Simulation summary

Within MACE-MPA-0+D3(BJ) (machine-learned potential), BiScO₂S [#107] is found to have a lowest optical phonon at the zone centre (negative if imaginary) of 74.68 cm⁻¹.
Within HSE03, a 2D slab of Ta₂PdS₅ (in the PdTa₂Se₅ lattice) is found to have a calculated band gap of 0.7 eV.